formula	symmetry	system	method	remark	result	experiment
TiSiC2	P3m1	Nb substituting for Ti (site 3 of 4), 1 in 12	PBE	doubtful: it includes the strain energy of another functional's geometry	substitution energy 0.9 eV	-
BiBa2SbS6	C2/m, monoclinic	-	PBE	-	computed band gap 0.0 eV	-
K2La2SiC3O12	Pm	-	SevenNet-0 (machine-learned potential)	doubtful: the cell and its end members may not have kept one structure	energy of mixing from KLaC2O6 and KLaSi2O6 in the Pmn21 structure 36.47 meV/atom	-
GaInSSe	P-3m1, trigonal	neutral In-on-Ga antisite defect, 32-atom cell	PBE0@PBE	-	computed widest gap near the Fermi level 2.085 eV; computed gap between filled and empty levels 2.085 eV	-
Cd2SeS	P-4m2, tetragonal	-	PBEsol	-	volume 26 Å³/atom	-
titanium dioxide(001) surface	Pnma, orthorhombic	9.0 Å film	Buckingham (force field)	-	surface energy 0.7 J/m2	TiO2 (rutile, P42/mnm): mean surface energy = 2.2 J/m² (surface enthalpy)
MoWSe3Te	P3m1, trigonal	substitutional P impurity at the Te site, 1 in 4	PBE	doubtful: it includes the strain energy of another functional's geometry	substitution energy 0.2 eV	-
Janus PtSSe	P3m1	sheet, 1 layer	LDA	doubtful	electron affinity 4.4 eV	-